Calculated properties

C₄H₆Se₄ (P2₁/c), in the C₄H₆S₄ lattice
functional: rVV10
shear modulus (VRH average): 7.43 GPa
polycrystalline Young's modulus (Hill): 20.59 GPa
Poisson's ratio (Hill): 0.385